Simulation summary

R3m NiS(11-20) on Fm-3m Cu(111) was studied in r2SCAN+rVV10, where its ideal work of separation (W$_{sep}$) equals 2.08 J m-2 and its shortest interfacial contact distance equals 2.29 angstrom.

Within r2SCAN+rVV10, fcc Al(111) on top of monoclinic As$_{2}$Se$_{3}$(010) (remark: this method failed a lab check: work of separation) is found to have an ideal work of separation (W$_{sep}$) of 0.477 J m-2.

rhombohedral Bi$_{2}$GeTe$_{4}$(0001) on top of rhombohedral MoS$_{2}$(0001) was studied in r2SCAN+rVV10, where its ideal work of separation (W$_{sep}$) equals 0.280 J m-2, its shortest interfacial contact distance equals 3.48 angstrom and its interface dipole equals -0.125 eV.

tetragonal Y$_{2}$BiO$_{2}$(001) on top of fcc Cu(100), fit 2 was studied in r2SCAN+rVV10, where its ideal work of separation (W$_{sep}$) equals 2.71 J m-2, its shortest interfacial contact distance equals 2.72 angstrom and its contact potential difference Φ(Y$_{2}$BiO$_{2}$) − Φ(Cu) equals -0.417 eV.

cubic TiN(100) on top of orthorhombic KAs(001) was studied in r2SCAN+rVV10 (remark: this method failed a lab check: work of separation), where its ideal work of separation (W$_{sep}$) equals 0.391 J m-2.

I4/mmm TiGa3(001) on I4/mcm CuAl2(101), fit 3 was studied in r2SCAN+rVV10, where its ideal work of separation (W$_{sep}$) equals 2.57 J m-2, its shortest interfacial contact distance equals 2.41 angstrom and its contact potential difference Φ(TiGa$_{3}$) − Φ(CuAl$_{2}$) equals -0.400 eV.

Within r2SCAN+rVV10, body-centered tetragonal In(001) on top of fcc Pd(100), fit 3 is found to have an ideal work of separation (W$_{sep}$) of 3.50 J m-2, a shortest interfacial contact distance of 2.59 angstrom and a contact potential difference Φ(In) − Φ(Pd) of -1.17 eV.

Within r2SCAN+rVV10, orthorhombic AlGaN$_{2}$(100) [wurtzite (11-20)] on top of cubic Cu$_{3}$VS$_{4}$(100) is found to have an ideal work of separation (W$_{sep}$) of 1.05 J m-2, a shortest interfacial contact distance of 1.88 angstrom and an interface dipole of 0.201 eV.

cubic KCl(100) on top of hexagonal CdSe(10-10) was studied in r2SCAN+rVV10, where its ideal work of separation (W$_{sep}$) equals 0.254 J m-2, its shortest interfacial contact distance equals 2.68 angstrom and its interface dipole equals -1.23 eV.

Within r2SCAN+rVV10, Pnma Cr3C(001) on Fm-3m Cu(111), fit 2 is found to have an ideal work of separation (W$_{sep}$) of 4.18 J m-2, a shortest interfacial contact distance of 2.35 angstrom and a contact potential difference Φ(Cr$_{3}$C) − Φ(Cu) of -0.445 eV.

tetragonal BaNb$_{4}$O$_{6}$(001) on top of cubic HoTl(100) was studied in r2SCAN+rVV10, where its ideal work of separation (W$_{sep}$) equals 3.02 J m-2, its shortest interfacial contact distance equals 2.31 angstrom and its contact potential difference Φ(BaNb$_{4}$O$_{6}$) − Φ(HoTl) equals -0.384 eV.

Im-3m Na(110) on Fd-3m MgCu2(100), fit 4 was studied in r2SCAN+rVV10, where its ideal work of separation (W$_{sep}$) equals 1.35 J m-2, its shortest interfacial contact distance equals 2.82 angstrom and its contact potential difference Φ(Na) − Φ(MgCu$_{2}$) equals -1.37 eV.

Within r2SCAN+rVV10, rhombohedral Bi$_{3}$Se$_{4}$(0001) on top of c-BN(110) (remark: this method failed a lab check: work of separation) is found to have an ideal work of separation (W$_{sep}$) of 0.268 J m-2.

Pbam Ti9Se2(010) on Fddd TiSi2(001) was studied in r2SCAN+rVV10, where its ideal work of separation (W$_{sep}$) equals 2.64 J m-2, its shortest interfacial contact distance equals 2.51 angstrom and its contact potential difference Φ(Ti$_{9}$Se$_{2}$) − Φ(TiSi$_{2}$) equals 0.392 eV.

Within r2SCAN+rVV10, cubic CaSe(100) on top of cubic BP(110) is found to have an ideal work of separation (W$_{sep}$) of 0.327 J m-2, a shortest interfacial contact distance of 3.20 angstrom and an interface dipole of -0.414 eV.

Ia-3 Pr2O3(110) on F-43m InP(110) was studied in r2SCAN+rVV10, where its ideal work of separation (W$_{sep}$) equals 1.37 J m-2, its shortest interfacial contact distance equals 2.11 angstrom and its interface dipole equals -2.52 eV.

rhombohedral TlSbTe$_{2}$(10-14) on top of cubic Ge(100) was studied in r2SCAN+rVV10, where its ideal work of separation (W$_{sep}$) equals 1.04 J m-2, its shortest interfacial contact distance equals 2.65 angstrom and its interface dipole equals -0.231 eV.

I4/mmm WSi2(001) on Im-3m W(100), fit 2 was studied in r2SCAN+rVV10, where its ideal work of separation (W$_{sep}$) equals 6.22 J m-2, its shortest interfacial contact distance equals 2.64 angstrom and its contact potential difference Φ(WSi$_{2}$) − Φ(W) equals 0.428 eV.

Within r2SCAN+rVV10, cubic CuI(100) on top of cubic BaSnO$_{3}$(100), fit 2 is found to have an ideal work of separation (W$_{sep}$) of 0.752 J m-2, a shortest interfacial contact distance of 1.90 angstrom and an interface dipole of 0.398 eV.

Within r2SCAN+rVV10, α-SrTa$_{2}$O$_{6}$(100) on top of monoclinic ZrSe$_{3}$(001) is found to have an ideal work of separation (W$_{sep}$) of 0.375 J m-2, a shortest interfacial contact distance of 3.15 angstrom and an interface dipole of -0.170 eV.

hexagonal PtSn(10-11) on top of proustite Ag$_{3}$AsS$_{3}$(11-20) was studied in r2SCAN+rVV10 (remark: this method failed a lab check: work of separation), where its ideal work of separation (W$_{sep}$) equals 1.44 J m-2.

cubic NbRuSb(110) on top of cubic Si(110) was studied in r2SCAN+rVV10, where its ideal work of separation (W$_{sep}$) equals 2.64 J m-2, its shortest interfacial contact distance equals 2.44 angstrom and its interface dipole equals -1.15 eV.

Within r2SCAN+rVV10, rhombohedral Sb(0001) on top of monoclinic Bi$_{2}$O$_{3}$(010) (remark: this method failed a lab check: work of separation) is found to have an ideal work of separation (W$_{sep}$) of 0.313 J m-2.

orthorhombic Co$_{2}$Si(100) on top of β-Mg$_{2}$V$_{2}$O$_{7}$(001) was studied in r2SCAN+rVV10 (remark: this method failed a lab check: work of separation), where its ideal work of separation (W$_{sep}$) equals 1.67 J m-2.